## ordered CrRuFeIn0.5Ga0.5 (P-4m2, No. 115), 1/1 SL
r2SCAN+SOC results
net spin moment: 0.82 μ_B/atom

## MnRhZn2 (P4/mmm, No. 123)
LDA results
net spin moment: 0.96 μ_B/atom

## SrMg2AsP (Cmmm, No. 65), 1/1 SL
LDA results
calculated bandgap: 0.49 eV

## ordered Cs0.5K0.5BaSb (P-3m1, No. 164), 1/1 SL
r²SCAN results
electron effective mass: 0.40 m0

## LaYMgAl (P4mm, No. 99)
PET-OMat-S (machine-learned potential) results
average volume per atom: 27.3 Å³ per atom

## CrRu5 (P4/mmm)
r²SCAN results
average volume per atom: 13.3 Å³ per atom

## IrCd4 (Ccce, No. 68)
PET-OMat-S (machine-learned potential) results
highest Γ-point phonon frequency of the simulation cell: 170.2 cm^-1

## Ni3Cu (C2/m, No. 12)
TM results
average DOS within approximately ±0.4 eV of the Fermi level: 1.137 states/eV per atom
near-EF spin polarization: -59.18 %
largest local spin magnetic moment μ_spin: 0.567 Bohr magnetons

## ordered Mg2Zn0.5Hg0.5As2 (P3m1, No. 156), 1/1 SL
EV93 results
absorption edge at α = 10 μm⁻¹: 1.560 eV
power reflection coefficient at 589 nm: 42.90 %
RI at 589 nm: 4.341
optical constant k at λ = 589 nm: 1.373
RI at 193 nm: 0.942
optical constant k at λ = 193 nm: 2.400

## La2FeRuGe2 (P21/m, No. 11), 2/2 SL
r²SCAN results
ρ: 7.483 g/cm^3
mean nearest-neighbor separation: 2.614 angstrom
lattice parameter a: 7.047 angstrom
unit-cell edge length b: 4.273 angstrom
lattice constant c: 8.549 angstrom
lattice angle β of the conventional cell: 90.18 deg

## CsGeI3 (R3m)
PBEsol+D3(BJ) results
remark: doubtful: the k-mesh, or the interpolation on it, may be too coarse
calculated bandgap: 0.65 eV
measured: band gap = 1.6 eV

## ZrPd2Zn (P63/mmc, No. 194)
PBEsol results
E_f: -0.66 eV atom⁻¹